Computed values

HSE12s gives Zn at the Al position in V<sub>7</sub>Al (R-3m, no. 166) (sublattice concentration 1/4) an electronic DOS in a window of about ±0.4 eV centered on the Fermi energy of 0.893 states/eV per atom.